Formula	Symmetry	Case	Functional	Remark	Result	measured
Zr$_{2}$CuSb$_{3}$	P$\bar{4}$m2, tetragonal	-	PBEsol	without LO-TO splitting	top zone-centre optical mode 210 1/cm	-
InMgSrRb	F$\bar{4}$3m, cubic	-	PET-OMat-S (machine-learned potential)	without LO-TO splitting	top zone-centre optical mode 123 1/cm	-
Y$_{2}$GeSe	R$\bar{3}$m, rhombohedral	-	HISS	-	density of electronic states g(E) within roughly 0.4 eV on either side of the Fermi level 0.111 states/eV per atom	-
V$_{2}$RbCsN$_{4}$	F$\bar{4}$3m, cubic	-	r²SCAN	without LO-TO splitting	top zone-centre optical mode 1061 1/cm	-
GeSiCSn	Cc, monoclinic	-	PBEsol	without LO-TO splitting	top zone-centre optical mode 743 1/cm	-
tialite (TiAl$_{2}$O$_{5}$)	-	-	HSE06+BSE	-	E$_{B}$ of the lowest-lying direct exciton 1.117 eV; optical gap (lowest bright exciton) 3.933 eV; n$_{BSE}$(589 nm) 2.058	refractive index = 2.04 (orthorhombic, at 589 nm, greatest principal value)
KAg2AsCl6	R-3	-	r²SCAN	without LO-TO splitting	top zone-centre optical mode 255 1/cm	-
HgAu$_{2}$SiTe$_{4}$	I$\bar{4}$2m, tetragonal	-	HISS	-	calculated band gap E$_{g}$ 0.33 eV	-
2H-VTe$_{2}$	P6$_{3}$/mmc, hexagonal	-	SCAN	-	density of electronic states g(E) within roughly 0.2 eV on either side of the Fermi level 0.149 states/eV per atom; spin polarization P close to the Fermi level 79.65 %; largest on-site spin moment 1.333 Bohr magnetons	-
GaInPSb	P3m1, trigonal	sheared by +2.25% between the [0001] and [1$\bar{1}$00] axes	HSE06	-	lowest q = 0 optical phonon frequency ν$_{opt}$ (minus sign if imaginary) 49.08 1/cm	-
TiPbS$_{3}$	P4mm, tetragonal	-	r²SCAN	-	V/N 24.5 A^3/atom	-
GePb$_{2}$Si$_{2}$C$_{4}$Sn	P1, triclinic	+1% uniaxial strain parallel to [001]	HSE06	-	calculated lowest direct bandgap 1.234 eV; E(ε) − E(0) 1.142 meV/atom; uniaxial stress (+ tensile, − compressive) 2.283 GPa	-
PtCu5	P-62m	-	optB88-vdW	doubtful: it includes the strain energy of another functional's geometry	E$_{f}$ -0.05 eV atom⁻¹	-
Al$_{5}$N$_{3}$As$_{2}$	R3m, rhombohedral	-	LDA	doubtful: it includes the strain energy of another functional's geometry	E$_{f}$ -0.89 eV atom⁻¹	-
Cs$_{3}$PS$_{3}$	R3m, rhombohedral	-	r2SCAN+D3(BJ)	-	electron effective mass m* 0.69 m_0	-
Cr$_{3}$VZr$_{4}$Ge$_{4}$	C2/m, monoclinic	-	r²SCAN	doubtful: the cells may be in different spin or electronic states, so their differences needn't come from the stated change	crystallographic density D$_{x}$ 6.908 g/cc; mean nearest-neighbour distance 2.681 Å; mean separation ⟨d⟩ between vanadium and its 8 closest neighbors 2.668 Å; mean separation ⟨d⟩ between chromium and its 8 closest neighbors 2.659 Å	-